- trigonal YScSe₂ [P-3m1]: TM electronic DOS in a window of about ±0.4 eV centered on the Fermi energy 0.635 states/eV per atom
- tetragonal HfRh₄Zn₂Al [P4/mmm], Cd_Al, 1 in 4: GGA-PBEsol electronic DOS in a window of about ±0.4 eV centered on the Fermi energy 0.275 states/eV per atom
- monoclinic TiAu₄ [C2/m], Cr_Ti, 1 in 6: GGA-PBEsol electronic DOS in a window of about ±0.4 eV centered on the Fermi energy 0.507 states/eV per atom, spin polarization near the Fermi level 19.83 %, net spin magnetic moment per cell 4.001 μB, max. atomic spin moment ms 3.618 μB
- purple plague (AuAl2) [Fm-3m], Pt substituting for Al, 1 in 16: GGA-PBEsol electronic DOS in a window of about ±0.4 eV centered on the Fermi energy 0.342 states/eV per atom
- InSnSb2 [R-3m], Ga substituting for In, 1 in 7: SOGGA electronic DOS in a window of about ±0.4 eV centered on the Fermi energy 0.523 states/eV per atom
- tetragonal NbSiSe [P4/nmm], Zn_Si, 1 in 8: HISS electronic DOS in a window of about ±0.4 eV centered on the Fermi energy 0.295 states/eV per atom
- HfZr12Al3 [P4/mmm], neutral Zr vacancy (site 1 of 5), 32-atom cell: HSE electronic DOS in a window of about ±0.4 eV centered on the Fermi energy 0.820 states/eV per atom
- monoclinic Ga₃Al₃N₅P [Cm], O_N (site 1 of 5), 1 in 15: GGA-PBEsol electronic DOS in a window of about ±0.4 eV centered on the Fermi energy 0.065 states/eV per atom